We ran rev-vdW-DF2 on 1,3-cyclohexadiene adsorbed on Ir(111) (chd: 1,3-cyclohexadiene) (remark: this method missed its lab check on binding energies) and found that its adsorption Gibbs free energy ΔG<sub>ads</sub>(T, p) at T = 200 °C and p = 10 Pa, harmonic approximation is -1.11 eV, its adsorption Gibbs free energy ΔG<sub>ads</sub>(T, p) at T = 300 °C and p = 10 Pa, harmonic approximation is -0.81 eV and its adsorption Gibbs free energy ΔG<sub>ads</sub>(T, p) at T = 400 °C and p = 10 Pa, harmonic approximation is -0.52 eV.